First-principles data

Crystal & Space group & System & Method & Remark & Threshold defect concentration (lowering the lattice thermal conductivity at 300 K by 10%) [cm⁻³] & Threshold defect concentration (lowering the lattice thermal conductivity at 300 K by 50%) [cm⁻³] \\
\hline
4H-CSi & P6₃mc, no. 186 & manganese substituting for carbon, 4H polytype, quasi-cubic (k) C site, charge +1, 2 unpaired electrons, Mn relaxed off the site, like an interstitial beside a vacancy, no free-carrier scattering, averaged over directions & r2SCAN + T-matrix and Boltzmann transport & this method missed its lab check on dopants that give free carriers; the defect's scattering is probably a little low; leaves out scattering by the defect's spin or reorientation & 2.1e+18 & 4.3e+19 \\
diamond-cubic Ge & Fd-3m & Ir on Ge's site, neutral, 1 unpaired electron & r2SCAN + T-matrix and Boltzmann transport & this method missed its lab check; leaves out scattering by the defect's spin or reorientation & 4.5e+18 & 9.4e+19 \\
β-Ga₂O₃ & - & silicon at an interstitial site, charge +4, no free-carrier scattering, averaged over directions & HSE06 (partly with r2SCAN force constants) + T-matrix and Boltzmann transport & the same calculation in r2SCAN missed its lab check on dopants that give free carriers; the defect's scattering is probably a little low; rough, as a distortion around the defect is nearly unstable & 5.7e+18 & 1.1e+20 \\